DFT results

borophosphosilicate glass with three B and two P to 14 Si (modelled as Si28B6P4O75), reaction P-O + H2 → P-H + H-O of one molecule with one P-O bond, at one 1.56 Å bond picked as typical, with the attacked P bonded to 4 O, and the leaving O to 1 P and 1 Si at an angle of 143° to the bond by r2SCAN on r2SCAN+rVV10 geometries (remark: the same calculation in r2SCAN+rVV10 missed its lab check on reaction energies; the glass is a bond-switching model) → ΔEr with respect to the isolated gas molecule and the empty glass host (exothermic if < 0) 0.61 eV
pair of neutral Y and Ta atoms in vacuum, lowest-energy state found, with respect to the isolated atoms by scalar-relativistic LDA (remark: not checked against measurements; lacks spin-orbit coupling, which matters here) → interatomic potential at 1.8 Å 1.116 eV, interatomic potential at 2 Å -2.228 eV, interatomic potential at 2.2 Å -3.269 eV
an isolated pair of neutral Ni and Tc atoms, lowest electronic state found, relative to the separate atoms by scalar-relativistic ωB97M-V (remark: not checked against measurements) → interatomic potential at 1.3 Å 23.51 eV, interatomic potential at 1.4 Å 13.92 eV, interatomic potential at 1.5 Å 7.973 eV, interatomic potential at 1.6 Å 4.334 eV, interatomic potential at 1.8 Å 0.234 eV, interatomic potential at 2 Å -1.083 eV
gas-phase abstraction pathway from TiI4 + SiH3 to TiI3 + SiH3I by ωB97X-D3(BJ) → entropy change of the reaction at 298 K and 1 bar 25.4 J/(mol K), ΔZPE of reaction 8.1 kJ mol⁻¹